Simulation summary

Sb4O4TeS [Cmmm, #65] by DFT (r2SCAN) => energy of formation -0.80 eV/atom